Task: estimate the r2SCAN ΔSCF on r2SCAN+rVV10 geometries result for a Ga atom (in a molecule with no bond to the surface; bonded to 2 C) of intact adsorbed GaMe3 on bare β-Si3N4(10-10) (coverage 0.76 per nm²) (remark: not checked against measurements; partly dissociated, with a bond stretched by over 18%; at best metastable, as a reacted form is lower).
Answer: initial-state part of the Ga 2p3/2 shift relative to Ga bonded to 3 C in gaseous GaMe3 4.14 eV